First-principles data

crystal & symmetry & method & result \\
\hline
CrRhO4 & P21/c & r²SCAN+U & zz component of the Cr electric-field-gradient tensor in its principal axis system -5.37 ×10²¹ V/m²; quadrupole asymmetry parameter for chromium 0.25; absolute value of the nuclear quadrupole coupling constant of chromium 19.5 MHz; highest pure quadrupole resonance frequency of chromium 9.85 MHz; zz component of the Rh electric-field-gradient tensor in its principal axis system -6.66 ×10²¹ V/m²; quadrupole asymmetry parameter for rhodium 0.75 \\
Ni5RhTe12 & C2/m & r²SCAN+rVV10 & zz component of the Rh electric-field-gradient tensor in its principal axis system 3.09 ×10²¹ V/m²; quadrupole asymmetry parameter for rhodium 0.06 \\
La4PdZn & F-43m & r2SCAN & zz component of the Pd electric-field-gradient tensor in its principal axis system 14.0 ×10²¹ V/m²; quadrupole asymmetry parameter for palladium 0.00; absolute value of the nuclear quadrupole coupling constant of palladium 223 MHz; highest pure quadrupole resonance frequency of palladium 66.9 MHz; zz component of the Zn electric-field-gradient tensor in its principal axis system 1.17 ×10²¹ V/m²; quadrupole asymmetry parameter for zinc 0.00 \\
KCdAsCl6 & P312 & r²SCAN+rVV10 & zz component of the As electric-field-gradient tensor in its principal axis system 0.123 ×10²¹ V/m²; quadrupole asymmetry parameter for arsenic 0.00; absolute value of the nuclear quadrupole coupling constant of arsenic 0.926 MHz; highest pure quadrupole resonance frequency of arsenic 0.463 MHz; zz component of the Cl electric-field-gradient tensor in its principal axis system 11.1 ×10²¹ V/m²; quadrupole asymmetry parameter for chlorine 0.90 \\
SrBiNbO6 & P-31c & r2SCAN & zz component of the Sr electric-field-gradient tensor in its principal axis system -0.28 ×10²¹ V/m²; quadrupole asymmetry parameter for strontium 0.00; absolute value of the nuclear quadrupole coupling constant of strontium 2.05 MHz; highest pure quadrupole resonance frequency of strontium 0.342 MHz; zz component of the Bi electric-field-gradient tensor in its principal axis system 6.97 ×10²¹ V/m²; quadrupole asymmetry parameter for bismuth 0.00 \\
orthorhombic TiPd martensite & - & r2SCAN & zz component of the Ti electric-field-gradient tensor in its principal axis system 1.42 ×10²¹ V/m²; quadrupole asymmetry parameter for titanium 0.86; absolute value of the nuclear quadrupole coupling constant of titanium 8.50 MHz; highest pure quadrupole resonance frequency of titanium 1.68 MHz \\
Ta4Ir5Al & Pmmm & r2SCAN & zz component of the Al electric-field-gradient tensor in its principal axis system 1.45 ×10²¹ V/m²; quadrupole asymmetry parameter for aluminum 0.77; absolute value of the nuclear quadrupole coupling constant of aluminum 5.14 MHz; highest pure quadrupole resonance frequency of aluminum 1.41 MHz \\
Hf2TiAgC & P4/mmm & r2SCAN & zz component of the Hf electric-field-gradient tensor in its principal axis system -49.8 ×10²¹ V/m²; quadrupole asymmetry parameter for hafnium 0.03; absolute value of the nuclear quadrupole coupling constant of hafnium 4060 MHz; highest pure quadrupole resonance frequency of hafnium 870 MHz; zz component of the Ti electric-field-gradient tensor in its principal axis system -13.2 ×10²¹ V/m²; quadrupole asymmetry parameter for titanium 0.00 \\
LiCaMoO4Cl & P21/m & r2SCAN & zz component of the Cl electric-field-gradient tensor in its principal axis system 2.48 ×10²¹ V/m²; quadrupole asymmetry parameter for chlorine 0.46; absolute value of the nuclear quadrupole coupling constant of chlorine 4.89 MHz; highest pure quadrupole resonance frequency of chlorine 2.53 MHz \\
Rb2LiSrCl5 & Cmc21 & r²SCAN+rVV10 & zz component of the Li electric-field-gradient tensor in its principal axis system 0.123 ×10²¹ V/m²; quadrupole asymmetry parameter for lithium 0.33; absolute value of the nuclear quadrupole coupling constant of lithium 0.119 MHz; highest pure quadrupole resonance frequency of lithium 0.061 MHz; zz component of the Sr electric-field-gradient tensor in its principal axis system 3.75 ×10²¹ V/m²; quadrupole asymmetry parameter for strontium 0.68 \\
Zr4Fe4Si7 & I4/mmm & r2SCAN & zz component of the Fe electric-field-gradient tensor in its principal axis system 2.72 ×10²¹ V/m²; quadrupole asymmetry parameter for iron 0.93 \\
Ag2TiV2Se6 & C2/m & r2SCAN & zz component of the Ag electric-field-gradient tensor in its principal axis system -3.52 ×10²¹ V/m²; quadrupole asymmetry parameter for silver 0.80; zz component of the Ti electric-field-gradient tensor in its principal axis system 2.59 ×10²¹ V/m²; quadrupole asymmetry parameter for titanium 0.27; absolute value of the nuclear quadrupole coupling constant of titanium 15.5 MHz; highest pure quadrupole resonance frequency of titanium 3.29 MHz \\
Cu3Zn2Al2 & R-3m & r2SCAN & zz component of the Zn electric-field-gradient tensor in its principal axis system 3.03 ×10²¹ V/m²; quadrupole asymmetry parameter for zinc 0.00; absolute value of the nuclear quadrupole coupling constant of zinc 8.95 MHz; highest pure quadrupole resonance frequency of zinc 2.68 MHz; zz component of the Al electric-field-gradient tensor in its principal axis system -1.39 ×10²¹ V/m²; quadrupole asymmetry parameter for aluminum 0.00 \\
YZr2F11 & Ibam & r2SCAN & zz component of the Y electric-field-gradient tensor in its principal axis system 6.01 ×10²¹ V/m²; quadrupole asymmetry parameter for yttrium 0.23; zz component of the Zr electric-field-gradient tensor in its principal axis system -6.43 ×10²¹ V/m²; quadrupole asymmetry parameter for zirconium 0.40; absolute value of the nuclear quadrupole coupling constant of zirconium 27.3 MHz; highest pure quadrupole resonance frequency of zirconium 7.97 MHz \\
Ca(OH)I·4H2O & P-1 & r²SCAN+rVV10 & zz component of the Ca electric-field-gradient tensor in its principal axis system 2.64 ×10²¹ V/m²; quadrupole asymmetry parameter for calcium 0.88; absolute value of the nuclear quadrupole coupling constant of calcium 2.61 MHz; highest pure quadrupole resonance frequency of calcium 0.512 MHz; zz component of the I electric-field-gradient tensor in its principal axis system -8.02 ×10²¹ V/m²; quadrupole asymmetry parameter for iodine 0.90 \\
Y6RhBr10 & P-1 & r²SCAN+rVV10 & zz component of the Rh electric-field-gradient tensor in its principal axis system 20.4 ×10²¹ V/m²; quadrupole asymmetry parameter for rhodium 0.09 \\